1. (100)-oriented WFeIr₂ surface in I4/mmm, tetragonal, film thickness 5.7 Å: PBEsol DOS within ~0.2 eV of EF 1.162 states/eV per atom, spin polarization P close to the Fermi level -5.79 %, largest local spin magnetic moment μ_spin 2.776 μB
2. RbPS₃ in Immm, orthorhombic, P-site Sn, 1 out of 8: LDA (remark: doubtful) M_tot per cell 0.242 μB, largest local spin magnetic moment μ_spin 0.044 μB
3. ordered Zr₀.₂₅Ti₀.₇₅Zn₂ in P3m1, trigonal, neutral Ti-site vacancy (next to 1 Ti, 12 Zn and 3 Zr), 36-atom supercell, referenced to the pure elements: r2SCAN+D3(BJ)-ATM formation energy 2.4 eV
4. SrZn2InGa in I4mm, (100) surface, 6.6 Å film: PBEsol surface formation energy 0.9 J/m2
5. (10-10)-oriented Y₃PdZn₃Ge₂ surface in P-62m, hexagonal, film thickness 5.9 Å: PBEsol work function 3.2 eV
6. ordered Cd₀.₇₅Hg₀.₂₅S in P-4m2, tetragonal, S-site P (next to 4 Cd), 1 out of 16: r2SCAN substitutional energy 2.5 eV
7. Mg₃NiO₄ in Pm-3m, cubic: r2SCAN+rVV10 largest local spin magnetic moment μ_spin 1.570 μB
8. MnFe₆Co in I4/mmm, tetragonal, neutral Co-site vacancy, 32-atom supercell, referenced to the pure elements: r2SCAN formation energy 2.9 eV
9. (11-20)-oriented TlGeSbBr₆ surface in P312, trigonal, film thickness 3.6 Å: HSE06 E_vac − E_CBM 3.9 eV
10. LaAuOS in Cmme, neutral La vacancy, 32-atom cell, from the pure elements: r2SCAN+D4 formation energy 11.1 eV
11. Ba2ZnO3 in C2/c, Bi substituting for Zn, 1 in 4: AM05 M_tot per cell 1 μB, largest local spin magnetic moment μ_spin 0.415 μB
12. (100)-oriented PuCu₂Si₂ surface in I4/mmm, tetragonal, film thickness 5.9 Å: PBEsol (remark: not the ground state) surface formation energy 1.9 J/m2